Task: estimate the PET-OMat-S (machine-learned potential) result for Al2InNSb2 [I-4m2].
Answer: elastic stiffness constant C11 54.58 GPa, elastic stiffness constant C12 71.86 GPa, elastic stiffness constant C13 61.56 GPa, elastic stiffness constant C33 70.98 GPa and elastic stiffness constant C44 19.50 GPa

Q: What does ADP (force field) give for hcp niobium (remark: doubtful: it relaxed to a cell whose proportions differ from the given one's by over 8%)?
A: The elastic stiffness constant C11 is -3077 GPa, the elastic stiffness constant C12 is 3582 GPa, the elastic stiffness constant C13 is 199.5 GPa, the elastic stiffness constant C33 is 356.1 GPa and the elastic stiffness constant C44 is 21.21 GPa.

Task: estimate the rigid-ion Morse (force field) result for magnesium oxide (MgO) [P4_2/mnm].
Answer: elastic stiffness constant C11 100.2 GPa, elastic stiffness constant C12 100.8 GPa, elastic stiffness constant C13 109.4 GPa, elastic stiffness constant C33 191.0 GPa and elastic stiffness constant C44 30.72 GPa

Task: estimate the PET-MAD-S 1.6 (machine-learned potential) result for Pb2ScAu [Fm-3m].
Answer: elastic stiffness constant C11 32.70 GPa, elastic stiffness constant C12 66.03 GPa and elastic stiffness constant C44 -18.35 GPa

Task: estimate the MACE-MPA-0 (machine-learned potential) result for Zn2PdAu [Fm-3m].
Answer: elastic stiffness constant C11 121.9 GPa, elastic stiffness constant C12 122.8 GPa and elastic stiffness constant C44 59.84 GPa

Task: estimate the MACE-MPA-0 (machine-learned potential) result for KNaO [F-43m].
Answer: elastic stiffness constant C11 73.98 GPa, elastic stiffness constant C12 11.39 GPa and elastic stiffness constant C44 -3.27 GPa

Q: What does SevenNet-0 (machine-learned potential) give for AuK5CO [R3m]?
A: The elastic stiffness constant C11 is -2.59 GPa, the elastic stiffness constant C12 is 32.79 GPa, the elastic stiffness constant C13 is -0.16 GPa, the elastic stiffness constant C33 is -0.86 GPa and the elastic stiffness constant C44 is -0.06 GPa.

Task: estimate the PET-OMat-S (machine-learned potential) result for V2Ti2GeSi [P4mm].
Answer: elastic stiffness constant C11 169.7 GPa, elastic stiffness constant C12 174.9 GPa, elastic stiffness constant C13 92.09 GPa, elastic stiffness constant C33 303.5 GPa and elastic stiffness constant C44 79.60 GPa

Task: estimate the GFN1-xTB (tight binding) result for palladium (Pd).
Answer: elastic stiffness constant C11 149.6 GPa, elastic stiffness constant C12 151.3 GPa and elastic stiffness constant C44 17.18 GPa
As measured, it has a C11 of 227 GPa (fcc, 300 K), a C12 of 176 GPa (fcc, 298 K) and a C44 of 71.73 GPa (cubic, single crystal, 300 K).

Task: estimate the PET-OMat-S (machine-learned potential) result for Hf5SiN8 [I-4].
Answer: elastic stiffness constant C11 -544.4 GPa, elastic stiffness constant C12 829.1 GPa, elastic stiffness constant C13 47.77 GPa, elastic stiffness constant C33 186.8 GPa and elastic stiffness constant C44 61.35 GPa

Q: What does PBE give for Ti4GeC3 [P-43m]?
A: The elastic stiffness constant C11 is 159.6 GPa, the elastic stiffness constant C12 is 114.0 GPa and the elastic stiffness constant C44 is -3.23 GPa.

Q: What does SevenNet-0 (machine-learned potential) give for CuY2S4 [I4/mmm]?
A: The elastic stiffness constant C11 is 170.7 GPa, the elastic stiffness constant C12 is 50.01 GPa, the elastic stiffness constant C13 is 62.07 GPa, the elastic stiffness constant C33 is 168.7 GPa and the elastic stiffness constant C44 is -246.1 GPa.

Task: estimate the SevenNet-0 (machine-learned potential) result for W2Ni [Fm-3m] (remark: doubtful: the cell is unstable against strain in DFT).
Answer: elastic stiffness constant C11 252.5 GPa, elastic stiffness constant C12 217.5 GPa and elastic stiffness constant C44 -77.33 GPa

Task: estimate the PET-OMat-S+D3(BJ) (machine-learned potential) result for Zn3Sn2MgSe6 [P31m].
Answer: elastic stiffness constant C11 56.19 GPa, elastic stiffness constant C12 28.10 GPa, elastic stiffness constant C13 28.09 GPa, elastic stiffness constant C33 72.25 GPa and elastic stiffness constant C44 -71.85 GPa

Q: What does MACE-MPA-0 (machine-learned potential) give for SnInAu6 [P4/mmm]?
A: The elastic stiffness constant C11 is 111.9 GPa, the elastic stiffness constant C12 is 96.38 GPa, the elastic stiffness constant C13 is 96.46 GPa, the elastic stiffness constant C33 is 111.3 GPa and the elastic stiffness constant C44 is -0.95 GPa.

Task: estimate the PBEsol result for hafnium germanate (HfGeO4) [P-4m2].
Answer: elastic stiffness constant C11 279.3 GPa, elastic stiffness constant C12 259.7 GPa, elastic stiffness constant C13 88.70 GPa, elastic stiffness constant C33 255.3 GPa and elastic stiffness constant C44 -77.09 GPa

Task: estimate the MACE-MPA-0 (machine-learned potential) result for KSe3Cl [R3m].
Answer: elastic stiffness constant C11 3.71 GPa, elastic stiffness constant C12 49.46 GPa, elastic stiffness constant C13 2.85 GPa, elastic stiffness constant C33 23.85 GPa and elastic stiffness constant C44 -13.47 GPa

Task: estimate the PBEsol result for yttrium tantalate (YTaO4) [I-4m2] (remark: doubtful: the cell is unstable against strain in DFT).
Answer: elastic stiffness constant C11 348.2 GPa, elastic stiffness constant C12 95.83 GPa, elastic stiffness constant C13 124.1 GPa, elastic stiffness constant C33 201.2 GPa and elastic stiffness constant C44 -348.2 GPa

Q: What does PBEsol give for Zn4NaAs3 [P4/mmm] (remark: doubtful: the cell is unstable against strain in DFT)?
A: The elastic stiffness constant C11 is 99.47 GPa, the elastic stiffness constant C12 is 13.68 GPa, the elastic stiffness constant C13 is 19.57 GPa, the elastic stiffness constant C33 is 57.69 GPa and the elastic stiffness constant C44 is -9.33 GPa.

Q: What does PBEsol give for InCaRbP2 [P-4m2]?
A: The elastic stiffness constant C11 is 50.89 GPa, the elastic stiffness constant C12 is 20.91 GPa, the elastic stiffness constant C13 is 10.58 GPa, the elastic stiffness constant C33 is 38.01 GPa and the elastic stiffness constant C44 is -2.85 GPa.

Q: What does EAM (force field) give for PbAgCoFe [F-43m]?
A: The elastic stiffness constant C11 is 113.5 GPa, the elastic stiffness constant C12 is 117.8 GPa and the elastic stiffness constant C44 is 29.85 GPa.

Q: What does SevenNet-l3i5 (machine-learned potential) give for Lu2NAs [P3m1] (remark: doubtful: it relaxed to a cell whose proportions differ from the given one's by over 8%)?
A: The elastic stiffness constant C11 is 79.89 GPa, the elastic stiffness constant C12 is 52.52 GPa, the elastic stiffness constant C13 is 74.48 GPa, the elastic stiffness constant C33 is 153.0 GPa and the elastic stiffness constant C44 is -7.55 GPa.

Q: What does MACE-MPA-0 (machine-learned potential) give for Cd7Si [P4/mmm]?
A: The elastic stiffness constant C11 is 58.52 GPa, the elastic stiffness constant C12 is 38.09 GPa, the elastic stiffness constant C13 is 37.61 GPa, the elastic stiffness constant C33 is 62.89 GPa and the elastic stiffness constant C44 is -3.22 GPa.

Q: What does SevenNet-0 (machine-learned potential) give for ZrSi4Ge5 [I-4m2]?
A: The elastic stiffness constant C11 is 104.2 GPa, the elastic stiffness constant C12 is 54.31 GPa, the elastic stiffness constant C13 is 68.14 GPa, the elastic stiffness constant C33 is 120.5 GPa and the elastic stiffness constant C44 is -228.6 GPa.